Simulation summary

DFT-PBEsol run on HP2-silicon disulfide, Li_Si (site 2 of 3), 1 in 12 finished: net spin moment of the cell = 1 μB, largest spin moment on one atom = 0.277 μB